Calculated properties

We ran HSE06 on the (110) surface of Ir4Co (I4/m) (12.6 Å film) and found that its calculated E_gap is 0.00 eV.
We ran N12 on Zr₃YC₂S₂ (#156) and found that its calculated E_gap is 0.00 eV.
We ran HSE06 on wolframite-type InVO4 (P2/c) and found that its calculated E_gap is 3.11 eV.
We ran HSE06 on Mn5Si (P-62m) and found that its calculated E_gap is 0.00 eV.
When the (110) face of rubidium platinum hydride (Rb₂PtH₆) (#225) (6.0 Å film) is calculated with HSE06, the calculated E_gap is 5.01 eV.
We ran HSE06 on the ordered Nb₂W₂.₅Mo₀.₅(101) surface (#123) (12.5 Å film) and found that its calculated E_gap is 0.00 eV.
When the CdCaPH(112̄0) surface (#186) (10.5 Å film) is calculated with r²SCAN, the calculated E_gap is 1.64 eV.
When a (101̄0) thin film of zirconium copper arsenide (Zr₆CuAs₂) (about 13 Å thick (on the ordered crystal's own axes), with Nb for the outermost Zr) is calculated with HSE06, the calculated E_gap is 0.00 eV.